Simulation summary

At the RPA@r2SCAN level, Na2O (P63/mmc) shows an E − E(R-3m) of 87.49 meV/atom.

According to MS-B86bl, VCsCl6 (C2/m) (remark: doubtful: it relaxed to a cell whose proportions differ from the given one's by over 8%) has an E − E(R-3m) of -0.68 meV/atom.

At the r2SCAN+rVV10 level, 2H-TaS2 (P63/mmc) (remark: doubtful: it includes the strain energy of another functional's geometry) shows an E − E(R-3m) of -16.66 meV/atom.

At the SOGGA level, Ag3Sr (P63/mmc) shows an E − E(R-3m) of -17.59 meV/atom.